Computed values

## wurtzite-structure AlN with 12.5% cation-site occupancy by germanium and 4.17% charge-compensating metal-site vacancies, stress-free, one quasi-random Al40Ge6N48 cell
LDA results
remark: the same calculation in r2SCAN+rVV10 missed its lab check
electromechanical coupling coefficient k_t²: 7.8 %

## α-cristobalite SiO2(101) surface with 4.9 single silanol groups per nm², N atom (in C4H13N2OZr; bonded to 2 C and Zr; accepting an H bond from O; one of 2 alike) of the adsorbed product of the step O-Zr(NMe2)3* + H2O → O-Zr(NMe2)2(OH)* + HNMe2 (earlier: Zr(NMe2)4 binds at O-H and loses NMe2 as HNMe2), coverage 0.61 per nm²
PBEsol ΔSCF on r2SCAN+rVV10 geometries results
remark: its lab check passed, but had no case like this; the product may have lower forms
N 1s core-level binding energy (CLBE, from the surface's pre-adsorption vacuum level, aligned to one measured peak): 403.59 eV

## monoclinic HfO2(001) on amorphous SiO2, O atom (bonded to 2 Si at 1.64 to 1.65 Å and 1 Hf at 2.48 Å; 1.7 Å from the defect's centre; 0.7 Å into the amorphous SiO2 from the interface) at an O vacancy (charge +2; 0.2 Å into the monoclinic HfO2 from the interface) in a stack
HSE06 ΔSCF results
remark: atoms' shifts narrowly missed their lab check; one small model of the interface; includes a wider rearrangement of the stack; atoms move off their sites; the defect has rebonded away from its first site; not converged with the cell's size; includes this model's interface dipole
shift in the oxygen 1s binding energy from its average in the interior of the monoclinic HfO2 in the structure without the defect: 2.31 eV

## Al2O3 (amorphous, 7.2 surface OH per nm²), surface O atom (bonded to Al, and to P of the adsorbate; level with the adsorbate-free surface's top heavy atom) beside reacted PCl3 (split into Cl2P (on O) and HCl (with H from the slab, with no bond to the surface)), coverage 0.90 per nm²
PBEsol ΔSCF on r2SCAN+rVV10 geometries results
remark: its lab check passed, but had no case like this; one small patch, and a learned potential made the glass; the surface is metastable, as it has a lower form; other products may be lower
O 1s core-level binding energy (CLBE, from the surface's pre-adsorption vacuum level, aligned to one measured peak): 537.01 eV
O 1s BE shift from the substrate signal: 0.97 eV

## pair of neutral C and Ti atoms in vacuum, lowest electronic state found, relative to the separate atoms
scalar-relativistic LDA results
remark: not checked against measurements
potential energy of interaction with the atoms 0.35 Å apart: 836.7 eV
potential energy of interaction with the atoms 0.4 Å apart: 601.7 eV
potential energy of interaction with the atoms 0.45 Å apart: 446.6 eV
potential energy of interaction with the atoms 0.5 Å apart: 336.5 eV
potential energy of interaction with the atoms 0.6 Å apart: 188.8 eV
potential energy of interaction with the atoms 0.7 Å apart: 103.0 eV

## ruthenium metal (Ru) (P6_3/mmc), exchange of a solute Cu atom with a neighboring Ru vacancy, 2.64 Å jump with fractional vector 0.33, 0.67, 0.5
RPBE results
remark: not checked against measurements
forward hop barrier: 1.16 eV

## clean C54-TiSi2(001), reaction HfCl4 → HfCl3* + Cl* at a full inhibitor layer of ethanol (bound by EtOH → C2H5O* + H*; 5.1 per nm²), 1.57 nm² cell, gas at 10 Pa
transition-state theory on r2SCAN+rVV10 results
remark: not checked against measurements; from a constrained structure, not a true saddle; other bonds change too; the inhibitors move aside, over an unknown barrier; the product can fall back, so it assumes a further step that takes 1 s; the slab has a lower form; the top may be a constrained point on the way into the layer; with estimated vibrations
log10 of the net turnover frequency in s⁻¹ at 150 °C, neglecting competing reactions: -14.6
log10 of the net turnover frequency in s⁻¹ at 250 °C, neglecting competing reactions: -14.5
log10 of the net turnover frequency in s⁻¹ at 350 °C, neglecting competing reactions: -14.3

## O-vacancy center near the dielectric/semiconductor interface of HfO2/SiO2/s-Si0.75Ge0.25(001) (strained to Si), 0.1 Å into the amorphous SiO2 from interface 1, the upper (001) face of Si0.75Ge0.25 against SiO2
TASK results
remark: one site in one model; one charge is only metastable; the same calculation in HSE06 missed its lab check
0/-1 CTL relative to the Si0.75Ge0.25 VBM: 3.09 eV
0/-2 CTL relative to the Si0.75Ge0.25 VBM: 2.11 eV
-1/-2 CTL relative to the Si0.75Ge0.25 VBM: 1.12 eV